First-principles data

an In vacancy near the interface of Al2O3 on As-terminated In0.5Ga0.5As(001), 8.4 Å into the In0.5Ga0.5As from interface 2, the lower As-terminated (001) face of In0.5Ga0.5As against Al2O3, at a site bonded to 4 As / DFT (r2SCAN) (remark: one site in one model; the defect moves or rebonds away from this site; not converged with the cell's size; a broken-symmetry spin state; the same calculation in HSE06 missed its lab check) / effective correlation energy U (charge 0) -0.57 eV
indium zinc oxide (amorphous, 1 In per 1 Zn), O atom (bonded to 4 In; 2.74 Å from the defect) at interstitial H (charge -1; as H on metal; nearest metals In at 1.9 Å, Zn at 2.0 Å, In at 2.2 Å, In at 3.0 Å and In at 3.4 Å) / DFT (r2SCAN) (remark: such values missed their lab check; a learned potential made the glass; usually not the lowest form at this charge; includes a lasting rearrangement of the glass) / quadrupole coupling C_Q of ¹⁷O 2.25 MHz / field-gradient asymmetry η 0.73
indium zinc oxide (amorphous, 1 In per 3 Zn), In atom (bonded to 5 O; 3.69 Å from the defect) (the lower in coupling of 2 such) at an O vacancy with one H 3.9 Å away (charge -1; as H on metal; the missing O was bonded to 1 In and 3 Zn; the metals nearest to the vacant site are Zn at 1.5 Å, Zn at 1.7 Å, Zn at 1.8 Å, Zn at 2.6 Å and Zn at 2.9 Å) / DFT (r2SCAN) (remark: such values missed their lab check, which had only other elements; a learned potential made the glass; metals trap two of the electrons, and in HSE06 such forms are almost never as stable as charge +1) / quadrupole coupling C_Q of ¹¹⁵In -289 MHz / field-gradient asymmetry η 0.82
PCl(NiPr₂) + Cl channel of gas-phase PCl₂(NiPr₂) dissociation / PBE0-D3(BJ)//ωB97X-D3(BJ) (remark: not checked against measurements) / bond dissociation energy at 0 K 3.48 eV
pristine (110) surface of rutile TiO₂, ordered monolayer of the amine C4H11N (R-NH2 → RNH2*, R = butyl), 1-molecule cell, 2.61 molecules/nm² / BEEF-vdW on rev-vdW-DF2 geometries (remark: not checked against measurements; sensitive to the slab's thickness) / reaction energy per molecule (from the uncoated surface and the gas, negative if favourable) -1.21 eV
SiH₂Cl on Si-terminated tetragonal WSi₂(112) with 4.8 CH₃ nm⁻² preadsorbed, simulation cell of 1.24 nm² in the surface plane / rev-vdW-DF2 (remark: the surface itself rearranges; the layer rearranges into a higher form than its reference, and a lower one may exist) / shortest bond from adsorbate Si to surface W 2.58 Å / shortest bond from adsorbate Si to surface Si 2.87 Å / longest Si-H bond length within the adsorbate 1.51 Å / Si-Cl bond length within the adsorbate 2.16 Å
reaction TiCpCl3* + Si* → TiCpCl2* + SiCl* on Si-terminated TiSi(210) (axes b < c < a) / r2SCAN+rVV10//rev-vdW-DF2 (remark: this method puts whole depositions too far uphill) / reaction energy (each species adsorbed separately) -0.18 eV
FeRu₂(CO)₁₂ (solid), molecular crystal, space group Aea2, 4 formula units per primitive cell / rev-vdW-DF2 (remark: this method missed its lab check on differences between like compounds; this functional's sublimation energies depend on the pseudopotentials) / sublimation enthalpy at 298 K 100.8 kJ/mol
interstitial H close to the interface of Al₂O₃ on the In-terminated (001) surface of InAs, 0.9 Å into the amorphous Al2O3 from interface 2, the lower cation-terminated (001) face of InAs against Al2O3, bonded to 1 O at charge +1, bonded to 1 Al at charge -1, Fermi level at the VBM of InAs, against H2 molecules / DFT (r2SCAN) (remark: one site in one model; not converged with the cell's size; its depth differs with its charge; not checked against measurements) / formation energy (charge -1) 1.44 eV
reactant complex of the gas-phase protolysis Sc(acac)3 + CH3OH → Sc(CH3O)(acac)2 + Hacac, singlet; Hacac: acetylacetone (enol), acac: acetylacetonate / PW6B95-D3(BJ)//ωB97X-D3(BJ) (remark: not checked against measurements) / enthalpy at 298 K relative to the separated reactants -35.1 kJ/mol
oxygen interstitial close to the amorphous HfO₂/amorphous In₃GaZn₂O₈ interface, a-In₃GaZn₂O₈, 4.3 Å from interface 2, neighbours 1 In + 2 O at q = +2, 3 In + 1 Zn at q = -2 / hybrid DFT (HSE06) (remark: one site in one model; the glass itself may hold the carrier; includes a wider rearrangement of the stack; not converged with the cell's size; this method missed its lab check; includes rebonding) / mass-weighted displacement ΔQ between the charge states (0/-2) 22.3 amu^½ Å
zinc-blende gallium(III) phosphide [F4̄3m], Cr-on-Ga substitution (Cr(Ga)), charge state -1, 4 unpaired electrons / r2SCAN + T-matrix (remark: not checked against measurements; the defect's scattering is probably a little low; a charged defect's resonance can depend on the cell's size; leaves out scattering by the defect's spin or reorientation; rough, as its electronic state depends on the k-points) / lowest resonant phonon-scattering frequency (sharp or broad, from the scattering phase shifts) 1.3 THz